{"formula": "an isolated pair of neutral Li and Si atoms", "case": "lowest electronic state found, relative to the separate atoms", "xc": "scalar-relativistic PBE0", "remark": "not checked against measurements", "pair potential V(r) at r = 2 Å [eV]": -1.406}
{"formula": "hydrolysis of the Si–Ge bond in the SiGe cluster model SiH2(GeH3)-GeH3 by H2O in aqueous solution", "case": "microsolvated by 3 additional waters, in pure water, associative channel", "xc": "DLPNO-CCSD(T)/CBS//B3LYP-D4 plus ωB97M-V/SMD solvation", "remark": "this method missed its lab check; ωB97M-V's barriers for Ge and SiGe are far above those from measured etch rates", "overall free-energy barrier ΔG‡ (25 °C, largest climb from the reactants or any earlier minimum) [kJ mol⁻¹]": 131.0, "log₁₀(k_TST/s⁻¹) per bond (pure H₂O, 25 °C)": -10.2}